Ba3ZrTa2O9 (P4/mmm), N substituting for O (site 2 of 4), 1 in 18
functional: HSE06
density of electronic states g(E) within roughly 0.4 eV on either side of the Fermi level: 0.163 states/eV per atom

Au4InSb2Sn (Fmmm)
functional: r²SCAN
unit cell dimension a: 7.989 Å
b lattice parameter: 8.083 Å
unit-cell edge length c: 11.43 Å
crystal density: 11.38 g/cm3
⟨d_NN⟩: 2.841 Å
mean interatomic distance between tin and its 6 nearest neighbouring atoms: 2.850 Å